First-principles data

Compound, Symmetry, Method, Remark, Alloy formation enthalpy from the F-43m parent compounds AlAs and BAs [meV atom⁻¹]
cubic Al3BAs4, P-43m, PBE, doubtful: it includes the strain energy of another functional's geometry, 132.4